Calculated properties

| Formula | Space group | System | observed | Theory | Remark | Result |
|---|---|---|---|---|---|---|
| Fe2CoPd | No. 123 | - | - | EAM (force field) | - | single-crystal elastic constant C44 98.71 GPa |
| Ba2Pd4P2SbAs | No. 107 | - | - | PBEsol | - | volume 21.6 Å^3/atom |
| fcc Ag | - | (0 0 1)-oriented surface, d_slab = 4.1 Å | Ag (Fm-3m): mean surface energy 1.13 J/m² | PET-OMAD-S (machine-learned potential) | - | surface formation energy 1.17 J/m^2 |
| NiFe | No. 5 | - | - | PET-OMat-S (machine-learned potential) | - | formation energy -0.01 eV per atom |
| TaMoS4 | P-6m2 | V substituting for Mo, under +1% of biaxial strain in the (0001) plane, 1 in 4 | - | r2SCAN+rVV10 | - | DOS within ~0.4 eV of E_F 0.422 states/eV per atom |
| BN | P-6m2 | sheet, 2 layers | - | LDA | doubtful | ionisation energy 6.14 eV |
| Sn3SiGe4 | No. 156 | neutral germanium on the silicon site, 32-site supercell, all Δμ = 0 relative to the elemental phases | - | PET-OMAD-S (machine-learned potential) | - | defect formation enthalpy ΔH_f -0.16 eV |
| MgCdSe2 | No. 160 | (11-20)-oriented surface, d_slab = 10.8 Å | - | HSE06@PBE | - | ionisation energy 6.48 eV |